Computed values

Crystal & Symmetry & Method & Result \\
\hline
chalcopyrite magnesium silicon diphosphide & - & the study of doping limits (r²SCAN+rVV10, against HSE06's band edges) & n-type dopability limit below the conduction-band minimum (CBM) -0.46 eV; VBM-referenced Fermi energy at the hole-doping limit 0.30 eV; larger of the doping-limit offsets E$_C$ − E$_{lim}$(n) and E$_{lim}$(p) − E$_V$ 0.30 eV \\
Sc3PbB & Pm-3m & r²SCAN+rVV10 & shear modulus G 74 GPa; Young modulus 172 GPa \\
CuSn & P2$_1$3, #198 & r²SCAN+rVV10 & enthalpy of formation 0.3 eV/atom \\
Ca$_2$Sn$_3$O$_8$ & C2/m, #12 & r2SCAN meta-GGA & elongation of the Wulff shape 1.049; flatness of the equilibrium crystal shape 1.41; fractional area of the dominant set of symmetry-equivalent faces on the Wulff polyhedron 34 %; average surface energy γ$_{avg}$ of the Wulff particle 1.06 J m⁻²; formation energy E$_f$ of 5 nm NPs -2.217 eV/atom; sphericity of the Wulff shape 0.91 \\